- Pt2SSe3 [Cm], sheet, 2 layers: DFT-LDA (remark: doubtful) E_vac − E_CBM 5.1 eV
- ordered Hg₀.₅Zn₀.₅S₀.₅Se₀.₅ [P3m1, trigonal], (112̄0) surface plane, thickness t = 10.1 Å: DFT (PBEsol) E_vac − E_CBM 4.6 eV
- In₃PAsSb [Imm2, orthorhombic], (010) surface plane, thickness t = 6.6 Å: PBE+D3(BJ) E_vac − E_CBM 4.5 eV
- Ga₂InP₃ [I4̄m2, tetragonal], (100) surface plane, thickness t = 3.9 Å: HSE06@PBE E_vac − E_CBM 3.4 eV